Computed values

1. K2PdP2 (Immm): DFT (PBE) theoretical density 3.60 g/cm³, formation energy with respect to competing phases 156 meV per atom, cohesive energy 2.87 eV/atom, density of states at the Fermi level 0.61 per eV per atom [expt.: K2PdP2 (K2PdAs2 type, Cmcm): density = 3.142 g/cm³ (X-ray)]
2. ZnWO4 (P2/c): r2SCAN meta-GGA theoretical density 7.91 g/cm³, formation energy with respect to competing phases -54 meV per atom, cohesive energy 5.61 eV/atom [expt.: density = 7.87 g/cm³]